formula & space group & case & method & remark & result \\
\hline
threefold-coordinated Ga atom with one dangling bond and three As neighbours, near the interface between HfO2 and GaAs(110) & - & 1.0 Å into the GaAs from interface 2, the lower (110) face of GaAs against HfO2, total charge 0, reaction: Ga• + HF → Ga-F + H & r2SCAN+rVV10 & one path at one site in one model; not checked against measurements & E(separated products) − E(separated reactants) 0.34 eV \\
As-doped 2H-MoS2 (P63/mmc) with 1.56% of S sites substituted (5.8×10²⁰ cm⁻³) & - & bulk layered crystal, periodic array of neutral dopants, at the undoped r2SCAN+rVV10 lattice, no spin-orbit coupling & LAK on r2SCAN+rVV10 geometries & not checked against measurements & ΔE_VBM (doped minus undoped, host cores aligned) 0.061 eV; spectral weight P_Km(k) of the valence band edge state 97 %; As-projected weight of the valence-band edge 1.5 %; dopant-induced CB edge shift (host-core reference) 0.015 eV; Bloch spectral weight of the CB edge 98 %; fraction of the conduction band edge state on arsenic 0.2 % \\
A-type lanthanum oxide & - & Hf_{La}-Y_{La} complex, charge 0, spin 1/2, about C1 symmetry, nucleus: Hf with 6 O at 2.10 to 2.16 Å, part of the defect, 3.78 Å from the atom with the most spin & r2SCAN on HSE06 geometries & the isotropic part lacks core polarization & isotropic component of the ¹⁷⁷Hf hyperfine tensor 13.6 MHz; ¹⁷⁷Hf anisotropic hyperfine parameter b (A∥ = a + 2b) 0.28 MHz \\
the aqueous oxidation of the Si-Ge bond of Si(OH)2-Ge on an edge of a ten-atom cage cut from silicon and capped with H, as on a (100) face, with Si elsewhere (a cluster model of SiGe) by peracetic acid & - & 3 further explicit waters, etchant at 1 mol/L, multistep oxidation & r2SCAN-D4/SMD//B3LYP-D4 & this method missed its lab check; the change with temperature is unreliable; ωB97M-V's barriers for Ge and SiGe are far above those from measured etch rates & log10 of the Eyring rate constant per bond (s⁻¹) at 80 °C and 1 M etchant 3.1 \\
BiSbTe3 & P2/m & P on Te's site, an ordered alloy, on the 2n site with 1 Sb + 2 Bi neighbours at a mean 3.04 Å & r2SCAN+rVV10 & - & Bader charge of the P atom in charge state -1 -0.67 e \\
reaction Ti(CH3)2Cp2* → Ti(CH3)Cp2* + CH3* on Si-terminated C54-TiSi2(111) precovered with 8.8 Cl per nm² & - & 1.82 nm² cell & RPBE//rev-vdW-DF2 & the barrier may be far too high, as the path may not begin at the reactant's lowest pose; the surface itself rearranges; counts from the reactant's rearranged layer; the top may be too high, as its layer is in a higher form than the reactant's; may include a further rebuilding of the surface; any barrier to entering the layer is left out; no saddle, and the path may rise further & apparent activation energy along the proposed path, relative to the reactant in the gas phase 1.65 eV \\
pristine am-Al2O3 surface & - & Si atom (bonded to N and 3 C) of intact adsorbed SiMe3(NMe2), coverage 0.90 per nm² & r2SCAN ΔSCF on r2SCAN+rVV10 geometries & not checked against measurements; one small patch, and a learned potential made the glass; at best metastable, as a reacted form is lower & Si 2p3/2 XPS chemical shift vs. Si bonded to N and 3 C in gas-phase DMATMS 1.06 eV; ΔE_B^IS(Si 2p3/2) with respect to Si bound to N and 3 C in gaseous DMATMS 1.79 eV; screening contribution to the Si 2p3/2 CLS with respect to Si bonded to N and 3 C in SiMe3(NMe2)(g) -0.73 eV \\
Ta adatom on Pd(111) & - & - & r2SCAN+rVV10 & this method missed its lab check on metal adatoms; the slab's magnetism may be an artefact & adatom binding energy relative to the free atom (negative = bound) -7.347 eV \\
gaseous VHEt3 & - & name: triethylhydridovanadium & G0W0@ωB97X-D3(BJ)//ωB97X-D3(BJ) & not checked against measurements & electron binding energy of occupied level 1, numbered downward from the highest with degenerate levels taken together 7.8 eV; electron binding energy of occupied level 2, numbered downward from the highest with degenerate levels taken together 9.1 eV; electron binding energy of occupied level 3, numbered downward from the highest with degenerate levels taken together 9.2 eV; electron binding energy of occupied level 4, numbered downward from the highest with degenerate levels taken together 9.4 eV; electron binding energy of occupied level 5, numbered downward from the highest with degenerate levels taken together 9.4 eV; electron binding energy of occupied level 6, numbered downward from the highest with degenerate levels taken together 9.5 eV \\
diamond cubic Si & Fd-3m & Ge on Si's site next to interstitial F, net spin 1 μB at charge 0 and 0 μB at charge -1, in a metastable form at charge 0 & HSE06 & one charge is never the lowest (negative U); the pair isn't bound at some charges; such energies were too low in their lab check & vertical PL energy, conduction band electron captured by the defect at q = 0 0.88 eV; vertical hole photoionization energy of the defect in charge state 0 0.26 eV \\
gaseous PtH(CH2CHCH2)2(CH3O) & - & - & ωB97X-D3(BJ) & a species has a lower, rearranged form & total dipole moment 3.71 D \\
a single Al adatom on Ag(110) & - & - & transition-state theory on RPBE with r2SCAN+rVV10's prefactor & the same calculation in r2SCAN+rVV10 missed its lab check on barriers & site-to-site jump frequency per path along the easiest direction at 25 °C 2e+09 s⁻¹; site-to-site jump frequency per path along the easiest direction at 100 °C 8.8e+09 s⁻¹; site-to-site jump frequency per path along the easiest direction at 250 °C 4.8e+10 s⁻¹; site-to-site jump frequency per path along the easiest direction at 400 °C 1.2e+11 s⁻¹ \\
the reaction SiH3CH3* → CH3* + SiH3* on Si-terminated NbSi2(10-12) precovered with 6.5 Br per nm² & - & 1.53 nm² cell & r2SCAN+rVV10//rev-vdW-DF2 & the same calculation in rev-vdW-DF2 missed its lab check on clean surfaces' barriers; the surface itself rearranges; an adsorbed state may be short-lived; the layer rearranges into a higher form than its reference, and a lower one may exist & activation energy from the adsorbed reactant 1.84 eV \\
bilayer of GaSe-type In2SSe (S-In-In-Se from the bottom) in AbbA BaaB stacking & - & sites lettered from the bottom, anions in capitals & optB86b-vdW & not checked against measurements; sensitive to the choice of valence shells & perpendicular distance between facing atomic planes of neighbouring layers 3.031 Å \\
hydroxylated monoclinic HfO2(001) (bridging OH density 7.6 nm⁻²) & - & band of the O-H stretch of hydrogen-bonded OH bonded to two Hf (the higher in wavenumber of 2 such; one mode per cell) at the reacting site after the step O-H* + MoO2Cl2 → O-MoO2Cl* + HCl, 1.1 nm² cell & PBEsol & not checked against measurements; the product may have lower forms & infrared intensity I_⊥ (per cell, field perpendicular to the surface plane) 1.6 km/mol \\
bare anatase TiO2(101) & - & Al atom (bonded to O and 2 C, and to O of the surface) of intact adsorbed AlMe2(OiPr), coverage 0.86 per nm² & r2SCAN+rVV10 & - & Al–O bond length 1.88 Å; distance from Al to its nearest bonded C neighbour 1.96 Å; distance from Al to its farthest bonded C neighbor 1.98 Å; bond length between adsorbate Al and surface O 1.86 Å; vertical offset Δz from the highest non-H atom of the pre-adsorption surface 1.5 Å \\
amorphous InGaZnO_x (In/Ga/Zn molar ratio 3/2/1) & - & O atom (bonded to 3 In; 2.94 Å from the defect) at interstitial H (charge +1; as a hydroxyl; nearest metals In at 2.4 Å, In at 2.6 Å, Ga at 3.0 Å, In at 3.1 Å and In at 3.3 Å) & LAK on r2SCAN geometries & such values missed their lab check; a learned potential made the glass & C_Q (e²qQ/h) of ¹⁷O 4.21 MHz \\
aqueous-phase scission of the molybdenum–oxygen bond in MoO2(OH)-OMoO2OH (a molecular model for MoO3) by the HF2⁻ ion & - & 1 further explicit water, etchant at 1 mol/L, a path on which the metal first binds the new group & ωB97M-V/SMD//B3LYP-D4 & this method missed its lab check; includes the metal's uptake of water; the metal may hold too few waters; with so few waters the separated reactants lie too high, so the etchant seems too reactive; forms with a further bridge, which can be much lower, were left out & Gibbs energy ΔG of the post-reactive complex relative to the reactants at infinite separation (25 °C) -42.3 kJ mol⁻¹ \\
(0001) face of wurtzite-structure ZnO after hydroxylation, carrying 5.6 OH bridges per nm² & - & O atom (bonded to C, and to 2 Zn of the surface) of intact adsorbed hexafluoroacetylacetone (enol), coverage 0.92 per nm² & HSE06 ΔSCF on r2SCAN+rVV10 geometries & not checked against measurements; the slab has an unscreened polarization field; a bond of the surface opens & shift in O 1s binding energy from O bonded to C in gaseous Hhfac -4.52 eV \\
the reaction CH3CH2OH* → CH3CHOH* + H* on Ir(111) precovered with 7.8 CO per nm² & - & 1.03 nm² cell & harmonic transition-state theory on RPBE//rev-vdW-DF2 & the layer rearranges into a higher form than its reference, and a lower one may exist & log10 of the site-normalized backward rate constant in s⁻¹ at unit coverages, 300 °C 7.7; log10 γ (reaction probability per gas-phase collision with the surface, no blocking by the layer, 300 °C) -22.5 \\
gaseous Hnacnac & - & name: N,N'-dimethyl-2,4-pentanediimine (enamine) & G0W0@ωB97X-D3(BJ)//ωB97X-D3(BJ) & not checked against measurements & electron binding energy of occupied level 18, numbered downward from the highest with degenerate levels taken together 21.2 eV; electron binding energy of occupied level 19, numbered downward from the highest with degenerate levels taken together 22.0 eV; electron binding energy of occupied level 20, numbered downward from the highest with degenerate levels taken together 22.8 eV; electron binding energy of occupied level 21, numbered downward from the highest with degenerate levels taken together 23.5 eV; electron binding energy of occupied level 22, numbered downward from the highest with degenerate levels taken together 24.4 eV; electron binding energy of occupied level 23, numbered downward from the highest with degenerate levels taken together 27.5 eV \\
Pb adatom on Pt(100) & - & - & transition-state theory on RPBE with r2SCAN+rVV10's prefactor & the same calculation in r2SCAN+rVV10 missed its lab check on barriers; the prefactor is assumed, and may be tenfold off & site-exchange rate per path with a top-layer atom, 25 °C 0.016 s⁻¹; site-exchange rate per path with a top-layer atom, 100 °C 10 s⁻¹; site-exchange rate per path with a top-layer atom, 250 °C 16000 s⁻¹; site-exchange rate per path with a top-layer atom, 400 °C 980000 s⁻¹ \\
aqueous conversion of [SnI(H2O)5]⁺ (pentagonal pyramidal, singlet) to [SnI(H2O)3]⁺ (seesaw, singlet) & - & balanced by liquid water & PBE0-D3(BJ)/SMD//B3LYP-D4 with no outer waters & not checked against measurements; a structure keeps a stray imaginary mode & ΔG⦵ at 25 °C -18.6 kJ mol⁻¹ \\
an extra W atom in amorphous Zr2Al2O7 & - & charge +5, Fermi level at mid-gap, mean over cells' lowest sites & r2SCAN & not checked against measurements; a learned potential made the glass & E_sol vs. bulk W 1.76 eV; solution energy (atomic W reference) -6.17 eV \\
amorphous GeSe & - & reaction Ge-Ge + HF → Ge-F + H-Ge of one molecule with one Ge-Ge bond, at one 2.62 Å bond picked for a low transition state, with the attacked Ge bonded to 2 Se and 2 Ge, and the leaving Ge to 1 Se and 2 Ge at angles of 81° and 101° to the bond & rev-vdW-DF2 on r2SCAN+rVV10 geometries & the same calculation in r2SCAN+rVV10 missed its lab check on reaction energies; a learned potential made the glass; other bonds change too & overall reaction energy from the free gas molecule and guest-free glass to the product (negative if downhill) 0.79 eV \\
gallium arsenide & - & Ta_{Ga}, charge +2 & r2SCAN & - & Ta–As distance to the 4 nearest As neighbors 2.48 Å; radial force constant k_r between Ta and each of its 4 nearest As neighbours 10.0 eV/Å² \\
Si DB backed by three Si atoms near the Si(001)/HfSiO4 interface & - & 0.6 Å into the Si from interface 1, the upper (001) face of Si against HfSiO4, total charge 0, reaction: among the atoms of Si• + HCl, a step that breaks Cl-H and forms Si-H & HISS + transition-state theory with a kT/h prefactor & one path at one site in one model; a more direct path may be much lower; not checked against measurements & order of magnitude, log10(k/s⁻¹), of the forward rate with zero-point vibrational energy correction at 125 °C 11.0; order of magnitude, log10(k/s⁻¹), of the forward rate with zero-point vibrational energy correction at 400 °C 12.0 \\
hydroxylated (101) face of α-cristobalite SiO2 with 4.9 OH nm⁻² present as single silanols & - & band of the O-H stretch of weakly hydrogen-bonded OH bonded to Si (the lower in wavenumber of 2 such; one mode per cell) at the reacting site before the step O-HfI3* + H → O-HfI2* + HI (earlier: HfI4 binds at O-H and loses I as HI), 1.6 nm² cell & r2SCAN+rVV10 & not checked against measurements & infrared intensity I_⊥ (per cell, field perpendicular to the surface plane) 120 km/mol \\
diamond (carbon) & - & B_{C}-Ge_{C} complex, charge 0, spin 1/2, about C3v symmetry, nucleus: C with 4 C at 1.53 to 1.54 Å, 3.69 Å from the atom with the most spin, mean of 3 alike & HSE06 & - & smallest-magnitude principal value of the ¹³C hyperfine tensor 6.48 MHz; intermediate-magnitude principal value of the ¹³C hyperfine tensor 6.60 MHz; A(¹³C) principal value (largest in magnitude) 12.1 MHz; core spin-polarisation contribution to the ¹³C Fermi contact term -1.53 MHz \\
amorphous gallium-zinc oxide (2:1 Ga:Zn) & - & Ga atom (bonded to 4 O at 1.82 to 1.91 Å), defect-free, quenched sample 5 & HSE06 on r2SCAN geometries & such values missed their lab check; a learned potential made the glass & ⁷¹Ga QCC (C_Q) 22.4 MHz \\
the product complex of the gas-phase ligand exchange Ir(Me-amd)(CO)2 + Zn(C2H5)2 → Ir(C2H5)(CO)2 + Zn(Me-amd)(C2H5) & - & singlet; Me-amd: N,N'-dimethylacetamidinate & r2SCAN-D4//ωB97X-D3(BJ) & not checked against measurements & enthalpy relative to the separated reactants at 298 K -129.8 kJ mol⁻¹ \\
pre-reactive complex for gas-phase ligand exchange between MoBr4 and BCl3 to form MoBr3Cl and BBrCl2 & - & triplet & ωB97X-D3(BJ) & - & entropy with respect to the infinitely separated reactants (298 K, 1 bar) -130.9 J/(mol K); Hirshfeld fragment charge (first reactant) 0.01 e; fragment spin population of reactant 1 2.00 \\